| formula | symmetry | method | ΔHf [eV atom⁻¹] |
|---|---|---|---|
| ordered NiGe0.75Si0.25 | P2_1/m | r2SCAN meta-GGA | -0.31 |